DFT results

Crystal; Space group; Method; States at the Fermi level [per eV per atom]
Ti6AuBi; Pm-3; r2SCAN; 0.72